Calculated properties

When Mn2Ir3Ga2 (Immm) is calculated with r2SCAN, the cell volume per atom is 14.0 Å3/atom.